## AlCuC2O6 (#148), under biaxial strain of -0.75% in the (0001) plane
MACE-MPA-0 (machine-learned potential) results
lowest optical phonon at the zone centre (negative if imaginary): 91.32 cm⁻¹

## ordered CdS0.4Se0.2Te0.4 (#160), uniaxial strain ∥ [0001]: -2.25%
r2SCAN results
lowest optical phonon at the zone centre (negative if imaginary): 20.57 cm⁻¹

## ordered GaTe0.5Se0.5 (#160)
PBE+D4 results
lowest optical phonon at the zone centre (negative if imaginary): 49.75 cm⁻¹

## NiAuSi4 (P4/mmm)
PBEsol results
lowest optical phonon at the zone centre (negative if imaginary): 50.75 cm⁻¹

## NbSiC2 (#156)
PET-MAD-S 1.6 (machine-learned potential) results
lowest optical phonon at the zone centre (negative if imaginary): 179.3 cm⁻¹

## AsSbSe3 (R3m)
PBE+D3(BJ) results
lowest optical phonon at the zone centre (negative if imaginary): 57.32 cm⁻¹

## InSe (indium(II) selenide), two-dimensional crystal
PBE+D4 results
lowest optical phonon at the zone centre (negative if imaginary): 32.00 cm⁻¹

## TiS (titanium monosulphide) (#187), +2% strain along the [0001] axis, no transverse cell relaxation
GFN1-xTB (tight binding) results
lowest optical phonon at the zone centre (negative if imaginary): 232.8 cm⁻¹

## hcp lanthanum metal (#194), under biaxial strain of -0.8% in the (0001) plane
PBEsol results
lowest optical phonon at the zone centre (negative if imaginary): 30.47 cm⁻¹

## Fe5Cu3 (I4/mmm)
EAM (force field) results
lowest optical phonon at the zone centre (negative if imaginary): 77.93 cm⁻¹

## Ga3P2As (#156)
r2SCAN+D3(BJ) results
lowest optical phonon at the zone centre (negative if imaginary): 65.99 cm⁻¹
mean electronic relative permittivity: 9.874

## ordered Hf0.5Ti0.5S2 (#141)
PBEsol results
lowest optical phonon at the zone centre (negative if imaginary): -31.30 cm⁻¹

## MgNaAs (#129), under biaxial strain of -2.4% in the (001) plane
SevenNet-0+D3(BJ) (machine-learned potential) results
lowest optical phonon at the zone centre (negative if imaginary): 106.4 cm⁻¹

## InTe (indium(II) telluride), two-dimensional crystal, cell parameters taken from InSe
PBE+D3(BJ)+SOC results
lowest optical phonon at the zone centre (negative if imaginary): 29.40 cm⁻¹

## NaSb (#123), under biaxial strain of -1% in the (001) plane
PBEsol results
lowest optical phonon at the zone centre (negative if imaginary): 116.0 cm⁻¹

## SnAg2MgSe4 (#12)
PET-OMAD-S (machine-learned potential) results
lowest optical phonon at the zone centre (negative if imaginary): 56.90 cm⁻¹

## Al2InSc3N6 (#8)
SevenNet-l3i5 (machine-learned potential) results
lowest optical phonon at the zone centre (negative if imaginary): 99.56 cm⁻¹

## SnZrS4, two-dimensional crystal, uniaxial strain of +0.8% in the sheet plane, transverse to the shortest primitive vector
PET-MAD-S 1.6 (machine-learned potential) results
lowest optical phonon at the zone centre (negative if imaginary): 56.23 cm⁻¹

## AlBaSi (#187)
AM05 results
lowest optical phonon at the zone centre (negative if imaginary): 112.5 cm⁻¹

## Tl2CO (#156)
SevenNet-l3i5 (machine-learned potential) results
lowest optical phonon at the zone centre (negative if imaginary): 45.03 cm⁻¹

## PtSe2 (platinum(IV) selenide), two-dimensional crystal, +0.75% in-plane biaxial strain
PET-OMat-S (machine-learned potential) results
lowest optical phonon at the zone centre (negative if imaginary): 167.8 cm⁻¹

## marcasite-type ruthenium diphosphide, under biaxial strain of +1.5% in the (100) plane
PBEsol results
lowest optical phonon at the zone centre (negative if imaginary): 191.1 cm⁻¹

## NbP (niobium monophosphide) (#109)
LAK results
lowest optical phonon at the zone centre (negative if imaginary): 185.4 cm⁻¹

## ordered Hf0.5Zr0.5SSe, two-dimensional crystal, +2% in-plane biaxial strain
PBE results
lowest optical phonon at the zone centre (negative if imaginary): 47.43 cm⁻¹